RbLa2AsS2 (space group P-3m1) by r2SCAN+rVV10 => net magnetization 0.00 μ_B/atom
V(PO4)Cl (space group C2/c) by r2SCAN+U => net magnetization 0.00 μ_B/atom
orthorhombic AsIrTe (space group Pca21) by HSE => calculated energy gap 1.35 eV
monoclinic Co2Cs3Fe2O8 (space group C2) by r2SCAN+U => largest local moment 3.55 μ_B, μ_0M_s 0.04 T, energy advantage of parallel spin alignment over the best alternative arrangement -468 meV per magnetic atom
LaNiGa2 (space group Cmmm) by r²SCAN => net magnetization 0.00 μ_B/atom
hexagonal PbYb2 (space group P63/mmc) by r²SCAN => calculated energy gap 0.00 eV
Heusler CuNi2Sb by r²SCAN => mass density 9.66 g/cm^3, energy above the convex hull of competing phases 72 meV atom⁻¹, cohesive energy (E_coh) 3.97 eV atom⁻¹, DOS(EF) 0.46 per eV per atom
monoclinic F8Fe2Mn3O2 (space group P21/c) by a study of an altermagnet's splitting in HSE06 (with r2SCAN+U's k-mesh correction) (remark: from a coarse k-mesh) => mean AM spin splitting at the HSE06 level 0.071 eV
PbTa2O6 (space group P4/mmm) by PBEsol, harmonic => minimum PBEsol ω_opt at Γ (< 0 if imaginary) -43 1/cm, highest Γ-point phonon frequency without LO-TO splitting (PBEsol) 875 1/cm, min ωph(q) over cell-doubling q (PBEsol, < 0 if imaginary) -26 1/cm, largest imaginary phonon frequency from PBEsol (shown as negative, 0 if none) -43 1/cm, ω_max (PBEsol phonons) 978 1/cm
tetragonal EuIr3P (space group I4mm) by r²SCAN => net magnetization 1.19 μ_B/atom
tetragonal O4SbV (space group P-421m) by r2SCAN+U => net magnetization 0.00 μ_B/atom
orthorhombic CCo2GeLa (space group Cmcm) by PBEsol+DMFT at 600 K with a fixed double counting => magnetic-ion contribution to the states at the poorer edge of the DMFT gap (0 if there is no gap or a wide band sets it) 0.0 %